1. Ag₄Au₂TaNbS₈ (space group P-4m2), (001) biaxial strain, ε = -2%: PBEsol V/N 25.0 A^3/atom
2. HfZr₂Pt₃Sn₃ (space group Amm2): r2SCAN calculated density 12.12 g cm⁻³, nearest-neighbor distance averaged over all atoms 2.730 angstrom, unit-cell edge length a 4.050 angstrom, b-axis lattice constant 12.29 angstrom, unit cell dimension c 7.164 angstrom, mean bond length between the Sn site and its 4 nearest neighbours 2.713 angstrom
3. BaSrTiNbO₆ (space group F-43m): HSE06 computed electronic band gap 0.00 eV
4. Na₂CuAsSe₄ (space group I-42m), at the lattice parameters of Na₂CuAsS₄: r2SCAN (remark: without LO-TO splitting) ω_max(Γ) 313 cm⁻¹
5. HfTaTiSi₆ (space group P2): vdW-DF-cx density of states N(E) averaged over approximately E_F ± 0.2 eV 0.283 states/eV per atom
6. Ga₄TeSeS₂ (space group Cm): PET-OMAD-S+D3(BJ) (machine-learned potential) lowest optical phonon frequency at Γ (imaginary shown as negative) 52.22 cm⁻¹
7. CaAg₅In (space group I-4m2): LDA (VWN) density of states N(E) averaged over approximately E_F ± 0.2 eV 0.369 states/eV per atom
8. KLiCu₂Br₄ (space group I222), -0.5% strain applied along the [010] axis: HSE06 computed lowest direct bandgap 4.314 eV
9. HfZrTiS₆ (space group Cm): DD-RSH-CAM computed electronic band gap 1.43 eV
10. NiSiO₃ (space group R-3): MACE-MPA-0 (machine-learned potential) (remark: without LO-TO splitting) ω_max(Γ) 763 cm⁻¹
11. Ge₄SiC₃ (space group P3m1): OFR2 V/N 14.4 A^3/atom
12. Sc₃Se₂Te₂ (space group C2/m): N12 V/N 24.3 A^3/atom